First-principles data

the reaction Al(CH3)2Cl* → Al(CH3)Cl* + CH3* on Al-terminated γ-TiAl(110) precovered with 6.6 I per nm² (1.37 nm² cell) was studied in rev-vdW-DF2 (remark: this method missed its lab check on clean surfaces' barriers; the saddle has no imaginary mode on a rigid slab; the surface itself rearranges; the layer rearranges into a higher form than its reference, and a lower one may exist; may include a further rebuilding of the surface; it binds differently on the clean surface), where its coverage-induced shift of the transition-state energy from its clean-surface value, both relative to the gas phase equals 2.33 eV. Within optB88-vdW//rev-vdW-DF2, the reaction HI* → H* + I* on Ru(0001) precovered with 1.3 dmpd per nm² (1.59 nm² cell, dmpd: 2,4-dimethylpentadienyl) (remark: the same calculation in rev-vdW-DF2 missed its lab check on clean surfaces' barriers; the clean surface's value is doubtful; the saddle is mainly another motion than the bond's breaking; the clean surface's cell may differ in width) is found to have a coverage-induced shift of the transition-state energy from its clean-surface value, both relative to the gas phase of 0.16 eV. Within rev-vdW-DF2, the reaction CuCl* + H* → Cu* + HCl* on Al-terminated θ-CuAl2(001) precovered with 19.2 H per nm² (1.46 nm² cell) (remark: this method missed its lab check on clean surfaces' barriers; the surface itself rearranges; the layer rearranges into a higher form than its reference, and a lower one may exist; the clean surface's value is doubtful) is found to have a coverage-induced shift of the transition-state energy from its clean-surface value, both relative to the gas phase of 0.32 eV. Al(CH₃)₃* → Al(CH₃)₂* + CH₃* on Mo(321) precovered with 6.3 Br atoms/nm² (1.11 nm² cell) was studied in rev-vdW-DF2 (remark: this method missed its lab check on clean surfaces' barriers; the clean surface's value is doubtful), where its coverage-induced shift of the transition-state energy from its clean-surface value, both relative to the gas phase equals 1.92 eV. Within optB88-vdW//rev-vdW-DF2, the reaction Al(CH3)3* → Al(CH3)2* + CH3* on Al-terminated RuAl(100) precovered with 2.5 (EtCp) per nm² (1.61 nm² cell) (remark: the same calculation in rev-vdW-DF2 missed its lab check on clean surfaces' barriers; the barrier may be far too high, as the path may not begin at the reactant's lowest pose; the saddle has no imaginary mode on a rigid slab; the layer rearranges into a higher form than its reference, and a lower one may exist; the search may have missed a lower arrangement of the layer; it binds differently on the clean surface; the clean surface's cell may differ in width) is found to have a coverage-induced shift of the transition-state energy from its clean-surface value, both relative to the gas phase of 0.64 eV. MoCl₄* + H* → MoCl₃* + HCl* on Si-terminated Mo₃Si(110) with a H precoverage of 14.8 per nm² (1.35 nm² cell) was studied in rev-vdW-DF2 (remark: this method missed its lab check on clean surfaces' barriers; the layer rearranges into a higher form than its reference, and a lower one may exist; the clean surface's value is doubtful; the barrier may be too low, as DFT didn't follow the whole path; only an estimate, as no saddle converged), where its coverage-induced shift of the transition-state energy from its clean-surface value, both relative to the gas phase equals 1.89 eV. Within optB88-vdW//rev-vdW-DF2, the reaction SiH4* → SiH3* + H* on Si-terminated MnP-type RhSi(011) (axes b < a < c) precovered with 8.8 Cl per nm² (1.58 nm² cell) (remark: the same calculation in rev-vdW-DF2 missed its lab check on clean surfaces' barriers; the saddle is mainly another motion than the bond's breaking; it binds differently on the clean surface) is found to have a coverage-induced shift of the transition-state energy from its clean-surface value, both relative to the gas phase of 0.46 eV. Within rev-vdW-DF2, the reaction Sc(Me-amd)Cp2* → Sc(CH3NC(CH3)NCH2)Cp2* + H* on Al/Sc-terminated Al3Sc(111) precovered with 3.4 C2H5 per nm² (2.03 nm² cell, Me-amd: N,N'-dimethylacetamidinate) (remark: this method missed its lab check on clean surfaces' barriers; it binds differently on the clean surface) is found to have a coverage-induced shift of the transition-state energy from its clean-surface value, both relative to the gas phase of 0.50 eV. Within optB88-vdW//rev-vdW-DF2, the reaction Ti(N(CH3)2)2Cl2* → Ti(N(CH3)2)2Cl* + Cl* on Al-terminated Al3Ti(110) precovered with 8.6 Cl per nm² (1.4 nm² cell) (remark: the same calculation in rev-vdW-DF2 missed its lab check on clean surfaces' barriers; the surface itself rearranges; the layer rearranges into a higher form than its reference, and a lower one may exist; may include a further rebuilding of the surface; the layer is metastable; only an estimate, as no saddle converged; it binds differently on the clean surface) is found to have a coverage-induced shift of the transition-state energy from its clean-surface value, both relative to the gas phase of 2.53 eV. Within RPBE//rev-vdW-DF2, the reaction OH* → H* + O* on Ni-terminated δ-Ni2Si(100) (axes b < a < c) precovered with 13.4 Si per nm² (1.05 nm² cell) (remark: the barrier may be too high, as the path starts above the reactants' lowest state) is found to have a coverage-induced shift of the transition-state energy from its clean-surface value, both relative to the gas phase of -1.05 eV. the surface reaction of adsorbed SiH₄ with adsorbed Br, giving adsorbed SiH₃ and HBr, on Si-terminated tetragonal WSi₂(112) carrying 6.4 pre-adsorbed Br per nm² (1.24 nm² cell) was studied in RPBE//rev-vdW-DF2 (remark: the layer has a lower arrangement that the search missed; the barrier may be too high, as the path starts above the reactants' lowest state; the surface itself rearranges; the layer rearranges into a higher form than its reference, and a lower one may exist), where its coverage-induced shift of the transition-state energy from its clean-surface value, both relative to the gas phase equals 2.50 eV. Within optB88-vdW//rev-vdW-DF2, the reaction Rh(CH2CHCHCH2)(Cp)* → Rh(CH2CHCCH2)(Cp)* + H* on Rh(211) precovered with 1.7 (Cp) per nm² (1.78 nm² cell) (remark: the same calculation in rev-vdW-DF2 missed its lab check on clean surfaces' barriers; the layer rearranges into a higher form than its reference, and a lower one may exist; the search may have missed a lower arrangement of the layer; it binds differently on the clean surface) is found to have a coverage-induced shift of the transition-state energy from its clean-surface value, both relative to the gas phase of 0.75 eV. the reaction Ir(hfac)(CO)2* → Ir(CO)2* + hfac* on Ir(111) precovered with 7.4 Si per nm² (1.61 nm² cell, hfac: hexafluoroacetylacetonate) was studied in optB88-vdW//rev-vdW-DF2 (remark: the same calculation in rev-vdW-DF2 missed its lab check on clean surfaces' barriers; only an estimate, as no saddle converged; the clean surface's value is doubtful), where its coverage-induced shift of the transition-state energy from its clean-surface value, both relative to the gas phase equals 0.09 eV. Within r2SCAN+rVV10//rev-vdW-DF2, Al(CH₃)₃(a) → Al(CH₃)₂(a) + CH₃(a) on Al-terminated Al₃Ta(110) with 3.6 adsorbed N(CH₃)₂ per nm² (1.4 nm² cell) (remark: the same calculation in rev-vdW-DF2 missed its lab check on clean surfaces' barriers; the saddle has no imaginary mode on a rigid slab; the layer rearranges into a higher form than its reference, and a lower one may exist; the barrier may be too low, as DFT didn't follow the whole path; the saddle is mainly another motion than the bond's breaking; it binds differently on the clean surface; the clean surface's value is doubtful) is found to have a coverage-induced shift of the transition-state energy from its clean-surface value, both relative to the gas phase of 1.20 eV. Within rev-vdW-DF2, Co(CO)₃(NO)* → Co(CO)₂(NO)* + CO* on the (110) face of CoAl, Al/Co-terminated, with 3.3 C₂H₅ nm⁻² preadsorbed (0.91 nm² cell) (remark: this method missed its lab check on clean surfaces' barriers; the saddle has no imaginary mode on a rigid slab; the clean surface's value is doubtful; further bonds break past the saddle) is found to have a coverage-induced shift of the transition-state energy from its clean-surface value, both relative to the gas phase of -0.22 eV. Within optB88-vdW//rev-vdW-DF2, the reaction SiHCl3* → SiCl3* + H* on Si-terminated PtSi(011) (axes b < a < c) precovered with 3.8 CH2CHCH2 per nm² (1.58 nm² cell) (remark: the same calculation in rev-vdW-DF2 missed its lab check on clean surfaces' barriers; the barrier may be too high, as the path starts above the reactants' lowest state; it binds differently on the clean surface) is found to have a coverage-induced shift of the transition-state energy from its clean-surface value, both relative to the gas phase of 0.41 eV. Within rev-vdW-DF2, the reaction Si3H8* → SiH3SiH2* + SiH3* on Si-terminated CoSi2(111) precovered with 0.7 iPr-dad per nm² (1.49 nm² cell, iPr-dad: 1,4-diisopropyl-1,4-diazabutadiene) (remark: this method missed its lab check on clean surfaces' barriers; the clean surface's cell may differ in width) is found to have a coverage-induced shift of the transition-state energy from its clean-surface value, both relative to the gas phase of -0.10 eV. Within rev-vdW-DF2, the elementary step NbBr₅* → NbBr₄* + Br* on the Si-terminated (101̄2) surface of NbSi₂ at a preadsorbed Si coverage of 13.7 nm⁻² (1.53 nm² cell) (remark: this method missed its lab check on clean surfaces' barriers; the layer has a lower arrangement that the search missed; the barrier may be too high, as the path starts above the reactants' lowest state; the surface itself rearranges; the clean surface was searched harder than the layer) is found to have a coverage-induced shift of the transition-state energy from its clean-surface value, both relative to the gas phase of 1.43 eV. the decomposition of SiH₂Cl₂* to SiH₂Cl* + Cl* over silicon-terminated TaSi₂(101̄2) with preadsorbed bromine (7.9 atoms/nm²) (1.53 nm² cell) was studied in optB88-vdW//rev-vdW-DF2 (remark: the same calculation in rev-vdW-DF2 missed its lab check on clean surfaces' barriers; the layer has a lower arrangement that the search missed; the surface itself rearranges; the layer rearranges into a higher form than its reference, and a lower one may exist; may include a further rebuilding of the surface; only an estimate, as no saddle converged; it binds differently on the clean surface), where its coverage-induced shift of the transition-state energy from its clean-surface value, both relative to the gas phase equals 2.62 eV. Within rev-vdW-DF2, the reaction Ni(iPr-dad)2* → Ni(CH3CH(CH3)NCHCHNC(CH3)CH3)(iPr-dad)* + H* on Ni/Si-terminated NiSi(111) precovered with 3.9 Cl per nm² (1.54 nm² cell, iPr-dad: 1,4-diisopropyl-1,4-diazabutadiene) (remark: this method missed its lab check on clean surfaces' barriers; the layer rearranges into a higher form than its reference, and a lower one may exist; the search may have missed a lower arrangement of the layer; it binds differently on the clean surface) is found to have a coverage-induced shift of the transition-state energy from its clean-surface value, both relative to the gas phase of 0.54 eV. Within rev-vdW-DF2, the reaction TiCpCl3* → TiCpCl2* + Cl* on Si-terminated C54-TiSi2(111) precovered with 5.1 I per nm² (1.36 nm² cell) (remark: this method missed its lab check on clean surfaces' barriers; it binds differently on the clean surface) is found to have a coverage-induced shift of the transition-state energy from its clean-surface value, both relative to the gas phase of 0.19 eV.